ZnSnBaSb$_{2}$ [No. 9], neutral Sn on the Zn site (Sn$_\text{Zn}$), 30-atom cell, from the pure elements by MACE-MPA-0 (machine-learned potential) -> ΔE$_{f}$ 0.3 eV
Ta$_{2}$ZrK$_{3}$O$_{9}$ [No. 164], neutral vacant K site (Va$_\text{K}$) (site 2 of 2), 45-atom cell, from the pure elements by HSE06 (remark: doubtful: it includes the strain energy of another functional's geometry) -> ΔE$_{f}$ 5.4 eV
(100)-oriented PdPtCo$_{2}$ surface [No. 129], 4.0 Å film by HSE06 (remark: doubtful) -> work function Φ 4.3 eV
indium(III) antimonide (InSb) [No. 63] by HSE06 -> D(E) averaged from about 0.4 eV below to about 0.4 eV above E$_{F}$ 0.299 states/eV per atom
GaTaO4 [Pbcn] by r2SCAN+D3(BJ) -> electron effective mass 0.82 m0
(110)-oriented AlWO$_{4}$ surface [No. 12], 9.7 Å film by HSE03 -> computed energy gap 2.0 eV
Ta3NbS8 [R3m] by LDA (remark: doubtful: it includes the strain energy of another functional's geometry) -> enthalpy of mixing ΔH$_{mix}$ from the R3m end members TaS$_{2}$ and NbS$_{2}$ -0.367 meV atom⁻¹
Al$_{2}$Au$_{4}$Sr$_{3}$ [No. 12] by HSE06 -> computed energy gap 0.0 eV
lead diselenide (PbSe$_{2}$) [No. 140], vanadium on the Pb site, 25% V by HSE06 -> computed energy gap between occupied and unoccupied states 0.000 eV, total spin magnetic moment of the cell 3 μ_B, largest atomic spin magnetic moment 2.726 μ_B
Pd$_{3}$Te [No. 82] by MACE-MPA-0 (machine-learned potential) -> atomic volume 18 Å³ per atom
Mo$_{2}$WS$_{3}$Se$_{3}$ [No. 156] by DD-RSH-CAM -> computed maximum bandgap in the neighbourhood of the Fermi energy 1.331 eV, computed energy gap between occupied and unoccupied states 1.331 eV
Sn$_{3}$InAg$_{4}$Ba$_{2}$ [No. 115], neutral In on the Ba site (In$_\text{Ba}$), 30-atom cell by HSEsol -> D(E) averaged from about 0.4 eV below to about 0.4 eV above E$_{F}$ 0.428 states/eV per atom
Ni$_{2}$Pt$_{3}$Co [No. 12] by r2SCAN (remark: doubtful: it includes the strain energy of another functional's geometry) -> formation energy from the elements -0.1 eV atom⁻¹
(101)-oriented ZnRaPF surface [No. 129], 7.6 Å film by PBEsol -> specific surface energy 0.6 J m-2
SnAg$_{2}$ [No. 189], Pb on the Ag site (Pb$_\text{Ag}$) (13-fold site), 1 in 18 by PBEsol -> energy of substitution 0.5 eV
TlSe-type In$_{0.5}$Ga$_{0.5}$Te [No. 140] by HSE12 -> computed maximum bandgap in the neighbourhood of the Fermi energy 0.362 eV, computed energy gap between occupied and unoccupied states 0.362 eV